DFT results

| crystal | system | functional | remark | result |
|---|---|---|---|---|
| OH-terminated amorphous SiO2 (4.1 OH nm⁻²) | band of the antisymmetric C-H stretch of CH3 bonded to C (4 modes per cell) at the reacting site after the step O-H* + O-Hf(NEtMe)3* → (O)2Hf(NEtMe)2* + HNEtMe (earlier: Hf(NEtMe)4 binds at O-H and loses NEtMe as HNEtMe), 1.5 nm² cell | GGA-PBEsol | not checked against measurements; one small patch, and a learned potential made the glass; the product may have lower forms; rough, from few k-points | integrated IR absorption intensity per cell, summed over both in-plane polarisations 63 km/mol |
| C2H4 adsorbed on Ru(10-15) | - | RPBE//rev-vdW-DF2 | the same calculation in rev-vdW-DF2 missed its lab check on binding energies | Gibbs free energy change on adsorption (harmonic) at 200 °C and 10 Pa 0.09 eV; Gibbs free energy change on adsorption (harmonic) at 300 °C and 10 Pa 0.33 eV; Gibbs free energy change on adsorption (harmonic) at 400 °C and 10 Pa 0.57 eV |